First-principles data

Calculations on Ba3Te2O9 [P63/mmc] with r²SCAN yield a net moment of 0.00 μB per atom.